crystal; space group; case; method; remark; result
BiMg2RhO6; R3, #146; -; r2SCAN; signs depend on the cell's orientation; "d11 coefficient 1.1 pC/N; d14 coefficient 1.4 pC/N; d15 coefficient 1.0 pC/N; d22 coefficient -0.2 pC/N; d31 coefficient 0.9 pC/N; d33 coefficient 0.8 pC/N"
LaPS; Pnma, #62; calculated at 300 K; r2SCAN; -; "frequency below which phonons contribute 50% of κ_L 74 cm^-1; frequency below which phonons contribute 90% of κ_L 183 cm^-1"
orthorhombic SmTiO3; -; calculated at 600 K; r2SCAN+U; -; "lattice thermal conductivity along the a axis within a single 100 nm grain 2.6 W m-1 K-1; phonon thermal conductivity in the b direction inside one 100 nm grain 2.9 W m-1 K-1; intragrain lattice thermal conductivity along c for a grain size of 100 nm 2.6 W m-1 K-1"
SrAuF4; I4/mcm, #140; -; r2SCAN; -; "Sr root mean square displacement (1D RMSD) at 0 K 0.041 Å; Au root mean square displacement (1D RMSD) at 0 K 0.034 Å; F root mean square displacement (1D RMSD) at 0 K 0.068 Å"
Rb2Hg7; P-3m1, #164; -; PBEsol + spin-orbit coupling; -; "plasma frequency ω_p 4.0 eV; rms Fermi velocity 0.73 ×10⁶ m/s; DOS at E_F summed over both spin channels 0.33 per eV per atom; λ_e-ph 0.73; electron–phonon transport coupling constant λ_tr 0.75; median phonon energy weighted by α_tr²F(ω)/ω 3.6 meV"
Ca5YZn6; Cmmm, #65; -; r2SCAN; -; "electrical resistivity along the a axis at 300 K 24 μΩ·cm; ρ_b(300 K) 25 μΩ·cm; ρ_c(300 K) 27 μΩ·cm"
Gd3Y5O12; P1, #1; -; r2SCAN and HSE06; signs depend on the cell's orientation; "d21 coefficient 0.0 pC/N; d22 coefficient 0.0 pC/N; d23 coefficient 0.0 pC/N; d24 coefficient 0.1 pC/N; d25 coefficient 0.0 pC/N; d26 coefficient 0.1 pC/N"
AgIn2SbTe2; I-4m2, #119; -; r2SCAN+rVV10; -; "average on-site force constant of Ag 52 N/m; average on-site force constant of In 111 N/m; average on-site force constant of Sb 136 N/m; average on-site force constant of Te 103 N/m"
BeP2; P2_1/c, #14; calculated at 300 K; r2SCAN; -; "median heat-carrier MFP 470 nm; thermal-conductivity-weighted median phonon group velocity 4.6 km s⁻¹; median phonon lifetime (heat-carrying modes) 93 ps"
Zn2Fe3RhO8; R-3m, #166; calculated at 300 K; r2SCAN+U; -; "phononic part of the thermal conductivity 21 W m-1 K-1; isotopically pure κ_ph 22 W m-1 K-1; phonon thermal conductivity for a grain size of 100 nm 9.1 W m-1 K-1; lattice heat diffusivity 7.3 mm²/s; isochoric heat capacity per unit volume 2.94 MJ/(m³ K); anharmonic phonon linewidth as a percentage of phonon frequency (weighted by heat capacity) 1.3"
K2NiF4-type K2MgF4; -; n-type conduction; r2SCAN + spin-orbit coupling; -; "thermopower S with 1e+18 carriers/cm³ at 300 K -422 μV K⁻¹; thermopower S with 1e+19 carriers/cm³ at 300 K -229 μV K⁻¹; thermopower S with 1e+20 carriers/cm³ at 300 K -77 μV K⁻¹"
Sr2RhO4; I4/mmm, #139; -; r2SCAN; -; "frequency-pressure slope of the highest phonon mode 11.3 cm-1/GPa; Grüneisen parameter of the highest-frequency mode 2.51; minimum Grüneisen coefficient of vibrational modes with wavenumbers of at least 50 cm-1 0.44; K 140 GPa"